Calculated properties

Calculations on Se_N at a c-type screw threading dislocation in gallium nitride (P6<sub>3</sub>mc) (b = [0001], u = [0001], lowest-energy core of those found, linear defect density 1/(10.4 Å)) with DFT (r2SCAN) yield a nearest-neighbour distance of Se in the bulk, charge state +1 of 2.32 angstrom and a Löwdin charge of Se in the bulk, charge state +1 of 0.02 e.